DFT results

RbAuBr4 (rubidium tetrabromoaurate) (space group P21/c, #14), (001) facet, d_slab = 17.5 Å by HSE06 => surface energy 0.05 J/m²
SrCuO6I (space group P312, #149) by PBEsol+U => computed gap between filled and empty levels 0.991 eV
RhCo2 (space group Fd-3m, #227), V_Rh×, 24-atom supercell by PBEsol => mean outward shift of the defect site's first shell of neighbours 0.000 Å, largest shift of a host atom 0.012 Å
ordered Ba2AsCl0.5I0.5 (space group P2/m, #10), Se_Cl, 1/4 substitution by HSE06 => lattice constant a 8.374 Å, lattice constant b 4.736 Å, lattice constant c 8.472 Å, mean distance from the doped site to its 6 nearest neighbours 3.422 Å, change in volume per atom -0.436 %